When ZnAg3Sr2 (space group Fmmm, orthorhombic) is calculated with r2SCAN meta-GGA, the atomic volume is 26.4 Å3/atom.
When GaPd6V (space group P4/mmm, tetragonal) is calculated with r2SCAN meta-GGA, the vanadium electric field gradient (V_zz) is -1.99 ×10²¹ V/m², the V quadrupolar asymmetry parameter η_Q is 0.00, the magnitude of e²qQ/h at the V site is 2.50 MHz, the highest nuclear quadrupole resonance frequency of vanadium is 0.535 MHz, the gallium electric field gradient (V_zz) is 0.53 ×10²¹ V/m² and the Ga quadrupolar asymmetry parameter η_Q is 0.00.